First-principles data

When double perovskite FeMnLa2O6 (P2_1/c) is calculated with r2SCAN+U, the largest atom-resolved magnetic moment is 3.91 μ_B, the saturation magnetisation μ_0M_s is 0.00 T and the energy change from FM to the most stable non-FM ordering is -84.2 meV per magnetic atom. We ran r2SCAN on the (001) surface of Ir3PdP (I4/mmm) and found that its surface energy σ is 1.07 J/m². When TaEuSr2O6 (R-3) is calculated with r2SCAN, the atomic volume is 14.5 A^3/atom. When GaCu2S2Br (I-4m2) (gap: HSE06, wavelength: 589, thickness: 500) is calculated with PBE with spin-orbit coupling, by independent particles and with the shift to HSE06's gap, at long wavelengths, the index of refraction n(λ → ∞) at the independent-particle level with spin-orbit effects is 2.57 and the Δn(ω→0) (IPA+SOC) is 0.067. We ran evGW0 from r2SCAN on BaBe2(BO3)2 (Fddd) and found that its minimum direct band gap (evGW0) is 9.20 eV. When cubic MgPb2TeO6 is calculated with PBE, the total magnetic moment per atom is 0.00 μB/atom. When cubic CdSe (F-43m) is calculated with AFQMC on cohesion (against r2SCAN), the AFQMC correction to the cohesive energy is 0.03 eV atom⁻¹. We ran r2SCANh on PtMg3SiS7 (P6_3) and found that its calculated min. direct gap is 2.18 eV, its density is 3.64 g/cm³ and its energy relative to competing phases is 86 meV/atom.